DFT results

crystal, space group, case, method, result
CuPt-ordered GaAs0.5Sb0.5, -, -, DFT-PBEsol, heat of formation -0.2 eV atom⁻¹
tiemannite (HgSe), -, "(111) biaxial strain, ε = +1.2%", DFT (LDA), E_strained − E_unstrained 2.234 meV atom⁻¹; mean biaxial stress (tension positive) 1.070 GPa
Hf3ZrO8, I-42m, +3% biaxial strain in the (100) plane, DFT-PBEsol, calculated VBM–CBM gap 4.2 eV
K5AuCS, R3m, -, DFT-PBE, electronic density of states near the Fermi level (within about 0.2 eV) 0.849 states/eV per atom
Nb5SiC6, P31m, -, DFT-PBEsol, mean atomic volume 12 A^3/atom
inverse perovskite Ba3PbO, Pm-3m, "-2.4% biaxial strain in the (001) plane, other dimensions held", DFT-PBEsol, average nearest-neighbor distance 2.886 angstrom; shortest Pb–neighbor distance in the first coordination shell 3.752 angstrom; longest center-to-vertex distance in the Pb coordination polyhedron 3.799 angstrom
MgCo6Ga6, P6/mmm, -, PET-OMat-S (machine-learned potential), stiffness matrix element C44 45.85 GPa
Si2GeO6, C2, -, DFT (r2SCAN), shortest Ge–neighbor distance in the first coordination shell 1.735 angstrom; longest center-to-vertex distance in the Ge coordination polyhedron 1.738 angstrom